First-principles data

We ran r²SCAN on a (110) slab of tetragonal Ba4O12TiZr3 [No. 107] (terminated by half a layer of O, with Ba2Zr2O2 beneath, from the bulk band edges) and found that its valence band maximum below the vacuum level is 6.3 eV. When a (10-10) slab of 6H-SZn [No. 186] (SZn-terminated, with SZn beneath, from the bulk band edges) is calculated with r²SCAN, the valence band maximum below the vacuum level is 6.6 eV. Measurements on SZn (phase not stated) find an ionisation energy of 7.5 eV. When a (110) slab of orthorhombic GeSe2Sn [No. 26] (Se-terminated, with Se and SnGe beneath, from the bulk band edges) is calculated with HSE, the valence band maximum below the vacuum level is 5.3 eV. When a (101) slab of triclinic Mn3NbO16P4 [No. 1] (terminated by 2 O, with O beneath, from the bulk band edges) is calculated with HSE, the valence band maximum below the vacuum level is 7.8 eV. When a (100) slab of monoclinic Al2O9V4 [No. 15] (O-terminated, with V2O2 beneath, from the bulk band edges) is calculated with HSE, the valence band maximum below the vacuum level is 6.6 eV. When a (01-12) slab of rhombohedral BaCa2O8V2 [No. 148] (O-terminated, with Ca, O and V beneath, from the bulk band edges) is calculated with HSE, the valence band maximum below the vacuum level is 7.4 eV. We ran r²SCAN on a (103) slab of berthierite (FeS4Sb2) [No. 62] (S-terminated, with Fe2SbS beneath, from the bulk band edges) and found that its valence band maximum below the vacuum level is 4.8 eV. We ran r2SCAN+rVV10 on a (001) slab of monoclinic Se3Tl2 [No. 15] (Se-terminated, with Tl beneath, from the bulk band edges) and found that its valence band maximum below the vacuum level is 4.5 eV. When a (001) slab of orthorhombic Se3Sn2Sr [No. 71] (SnSe-terminated, with SrSe beneath, from the bulk band edges) is calculated with r2SCAN+rVV10, the valence band maximum below the vacuum level is 5.2 eV. When a (101) slab of orthorhombic La3NbO7 [No. 63] (terminated by half a layer of O, with O and O beneath, from the bulk band edges) is calculated with HSE, the valence band maximum below the vacuum level is 6.7 eV. We ran HSE on the (132) surface of MnFe3O5 [Cmcm] (ending in O (out of FeO) over Fe (out of FeO) and O, from the bulk band edges) and found that its valence band maximum below the vacuum level is 4.6 eV. We ran r2SCAN+rVV10 on a (010) slab of monoclinic AgGaSTe [No. 9] (GaS-terminated, with Te beneath, from the bulk band edges) and found that its valence band maximum below the vacuum level is 5.5 eV.